Calculations on TiNb2N4 (0001) (space group No. 194) with r2SCAN yield a surface energy of 1.3 J/m2.
Calculations on Zr9GeTe15 (space group No. 156) with r2SCAN yield a magnetic moment of 0.0 μB/atom.
With r2SCAN, we obtain for the (20-1) surface of CrSi2O7 (space group C2) (no spin) (remark: may be polar) a surface energy of 1.2 J/m2.
With r²SCAN, against HSE06's band edges, we obtain for an Au interstitial defect in BaBeO2 (space group No. 64) a defect's donor level, below the conduction-band bottom of 1.91 eV, a defect's acceptor level, above the valence-band top of 3.62 eV and a defect's deepest level, from the nearer band edge of 1.91 eV.
Calculations on Mo2Ga3 (space group No. 83) with r2SCAN yield a shear modulus of 74 GPa and a Young's modulus of 194 GPa.
Calculations on antimony triazide (010) (space group No. 2) with r²SCAN+rVV10 yield a surface energy of 0.1 J/m2.
With r2SCAN, we obtain for Ca48HfAl17 (space group No. 2) a largest atomic moment of 1.74 μB, a magnetisation of 0.00 T, a size of the spin polarisation at Fermi level of 0.00 % and a lead of parallel spins over the best other order of -29 meV per magnetic atom.
Calculations on Ta5WSb2 (space group No. 123) (face: (0 0 1)) with a learned potential, on slabs that it relaxed and DFT didn't yield a mean surface energy of the equilibrium shape, from slabs that a learned potential relaxed and DFT didn't of 1.58 J/m², a share of the equilibrium shape on its main form of face, from slabs that a learned potential relaxed and DFT didn't of 49 %, a flatness of the equilibrium shape, from slabs that a learned potential relaxed and DFT didn't of 1.42, an elongation of the equilibrium shape, from slabs that a learned potential relaxed and DFT didn't of 1, a sphericity of the equilibrium shape, from slabs that a learned potential relaxed and DFT didn't of 0.85 and a share of the equilibrium shape on {001}, from slabs that a learned potential relaxed and DFT didn't of 37 %.
With the study of a defect (r²SCAN, against HSE06's band edges), we obtain for a H interstitial defect in kesterite Ag2ZnSiSe4 a defect's formation energy in mid-gap, under the growth that favours it of 1.59 eV.
With r2SCAN, we obtain for La4O4TeS (01-12) (space group No. 164) an ionization potential of 3.7 eV.
With r²SCAN+rVV10, we obtain for MgRu3Os3Al2Si7 (10-1) (space group No. 2) (remark: about 0.9 eV more on a face of like energy) a semilocal ionisation energy of 3.46 eV and a semilocal electron affinity of 3.07 eV.
Calculations on Ba6MnNb4O18 (space group R-3m) with HSE06 yield a computed least direct gap of 3.25 eV.